GGA-PBEsol run on iridium (space group Fm-3m), Nb_Ir at the 60° 1/2⟨110⟩ dislocation, slip vector 1/2⟨110⟩ on (111), line sense along ⟨110⟩, one defect per 8.1 Å of dislocation length finished: Löwdin charge on Nb at the dislocation core = 0.15 e, distance from the dislocation core center to the most stable site = 2.1 Å, excess Voronoi cell volume at its preferred segregation site in the solute-free core = 4.3 %